{"formula": "a-SiO2 (4.1 OH/nm²)", "case": "band of the O-H stretch of hydrogen-bonded OH bonded to Si (the lower in wavenumber of 2 such; one mode per cell) at the reacting site before the step (O)2Hf(NEtMe)2* + H2O → (O)2Hf(NEtMe)(OH)* + HNEtMe (earlier: Hf(NEtMe)4 binds at O-H and loses NEtMe as HNEtMe, then the grafted group loses NEtMe as HNEtMe to another O-H), 1.5 nm² cell", "xc": "DFT (PBEsol)", "remark": "one small patch, and a learned potential made the glass", "mean length of the stretching bonds [Å]": 0.997}